First-principles data

| compound | space group | system | method | remark | density of states N(E) averaged over approximately EF ± 0.2 eV [states/eV per atom] | average vF [10⁵ m/s] | spin polarisation in the vicinity of the Fermi level [%] | maximum spin magnetic moment on a single atom [μB] | ΔE vs. the undeformed cell [meV per atom] | average of the two in-plane principal stresses (tension taken as positive) [GPa] |
|---|---|---|---|---|---|---|---|---|---|---|
| Mn2CoZn | P4mm, tetragonal | +1.5% biaxial strain in the (100) plane | DFT (PBEsol) | doubtful | 0.929 | 1.489 | 62.36 | 2.265 | 2.781 | 2.551 |